At the r²SCAN level, orthorhombic Ge$_4$HfTi in Amm2 shows a net magnetic moment μ of 0.00 μB per atom.
At the r²SCAN level, Ti5TaN6 in C2/m shows a net magnetic moment μ of 0.00 μB per atom.
According to r2SCAN+rVV10, tetragonal CdHg$_2$S$_4$Zn in I$\bar{4}$ has a net magnetic moment μ of 0.00 μB per atom.
At the r²SCAN level, Nd2Mn3FeSi4 in P-4m2 (remark: 4f moments left out) shows a net magnetic moment μ of 0.29 μB per atom.